DFT results

Crystal, Symmetry, System, Functional, Surface energy γ [J m⁻²]
CaHgSb, P6̄2m, "(101̄0) face, 6.9 Å slab", PET-OMAD-S (machine-learned potential), 0.49